Crystal & Space group & Method & Remark & Highest optical phonon frequency at Γ [1/cm] \\
\hline
BaHgO$_{2}$ & R$\bar{3}$m, No. 166 & r²SCAN & without LO-TO splitting & 643 \\
Be$_{15}$FeO$_{16}$ & Cm, No. 8 & r²SCAN & without LO-TO splitting & 957 \\
Ca2ZnSi2O7 & P-421m & r²SCAN & without LO-TO splitting & 1025 \\
Sr$_{6}$HfO$_{8}$ & Fm$\bar{3}$m, No. 225 & r2SCAN0 & without LO-TO splitting & 604 \\
Ag$_{2}$Ti$_{4}$O$_{9}$ & C2/m, No. 12 & r²SCAN & without LO-TO splitting & 953 \\
LaY$_{7}$O$_{12}$ & C2/c, No. 15 & HSE06 & without LO-TO splitting & 591 \\
MgInF$_{5}$ & C2/c, No. 15 & r²SCAN & without LO-TO splitting & 595 \\
M-type gadolinium orthotantalate & C2/c, No. 15 & r²SCAN & without LO-TO splitting & 814 \\
ordered Hf$_{0.5}$Zr$_{0.5}$O$_{2}$ & P2$_{1}$/c, No. 14 & HSE06 & without LO-TO splitting & 795 \\
Bi$_{6}$MoO$_{12}$ & R$\bar{3}$, No. 148 & r²SCAN & without LO-TO splitting & 771 \\
La2Si3O9 & P63/m & r²SCAN & without LO-TO splitting & 1079 \\